With rev-vdW-DF2, we obtain for NH2 adsorbed on Rh(111) precovered with 3.0 CH2CHCH2 per nm² (1.01 nm² cell) a nearest-neighbour N_ads–Rh_surf distance of 2.07 Å and a r(N–H) within the adsorbate of 1.02 Å.